crystal  system  theory  remark  result
Si(100)-(2×1), with one Cl on each dimer atom  etch step (*Si)2(*SiCl)Si• + HBr(g) → (*Si)2(*SiCl)SiBr + H(g) (the dangling bond taking Br from HBr), 1.18 nm² cell  rev-vdW-DF2//r2SCAN+rVV10  r2SCAN+rVV10 missed its lab check on barriers; semilocal DFT tends to lower or remove radicals' barriers  ΔE‡ relative to the adsorbed state 0.65 eV; ΔE<sub>TS</sub> (relative to the separated reactants) 0.38 eV; reverse activation energy from the adsorbed products 0.01 eV; overall energy barrier, desorption included (largest energy rise from any state to any later state) 0.72 eV
α-cristobalite SiO2(101) with 4.9 Si-CH3 per nm²  etch step (*O)3Si(CH3) + H2O(g) → (*O)3Si(OH) + CH4(g) (H2O replacing CH3), computational cell spanning 1.63 nm² in the surface plane  r2SCAN+rVV10  this method missed its lab check on barriers  intrinsic activation barrier (referenced to the adsorbed reactants) 2.30 eV; ΔE<sub>TS</sub> vs. isolated reactants 1.90 eV; reverse activation energy relative to the adsorbed products 3.20 eV; overall activation energy (maximum energy rise from any state to any later state, desorption included) 2.30 eV